Computed values

r²SCAN+rVV10 predicts that pyridine adsorbed on amorphous Al2O3 with 7.2 F per nm² (coverage 0.90 per nm², intact) (remark: one small patch, and a learned potential made the glass; the surface is metastable, as it has a lower form) has an E_def(surface) of 0.59 eV, an energy cost of distorting the adsorbate from its free geometry to its adsorbed geometry of 0.04 eV, an interaction term of the adsorption energy, with adsorbate and surface in their deformed geometries of -2.70 eV and a nonlocal dispersion component of E_ads of -0.25 eV. r²SCAN+rVV10 predicts that HBr on aminated monoclinic-phase HfO₂(001), 3.8 μ₂-NH₂ and 3.8 μ₂-OH per nm² (coverage 0.95 per nm², intact) (remark: the surface is metastable, as it has a lower form; at best metastable, as a reacted form is lower in r2SCAN+rVV10) has an E_def(surface) of 0.02 eV, an energy cost of distorting the adsorbate from its free geometry to its adsorbed geometry of 0.00 eV, an interaction term of the adsorption energy, with adsorbate and surface in their deformed geometries of -0.42 eV, a nonlocal dispersion component of E_ads of -0.19 eV, a zero-point vibrational energy difference upon adsorption of 0.04 eV and a largest harmonic wavenumber of the adsorbed species of 2588 cm-1. r²SCAN+rVV10 gives SO₂ on OH/H-terminated Si(100)-(2×1), one of each per dimer, with the OH groups all on one side of the dimer row (coverage 0.85 per nm², intact) (remark: at best metastable, as a reacted form is lower in r2SCAN+rVV10) an E_def(surface) of 0.09 eV, an energy cost of distorting the adsorbate from its free geometry to its adsorbed geometry of 0.02 eV, an interaction term of the adsorption energy, with adsorbate and surface in their deformed geometries of -0.68 eV, a nonlocal dispersion component of E_ads of -0.20 eV, a zero-point vibrational energy difference upon adsorption of 0.04 eV and a largest harmonic wavenumber of the adsorbed species of 1304 cm-1. r²SCAN+rVV10 gives SF6 adsorbed on dried amorphous SiO2, with strained, exposed Si and 1.4 free OH per nm² (coverage 0.69 per nm², intact) (remark: one small patch, and a learned potential made the glass; the surface is metastable, as it has a lower form) an E_def(surface) of 0.00 eV, an energy cost of distorting the adsorbate from its free geometry to its adsorbed geometry of 0.00 eV, an interaction term of the adsorption energy, with adsorbate and surface in their deformed geometries of -0.37 eV and a nonlocal dispersion component of E_ads of -0.26 eV.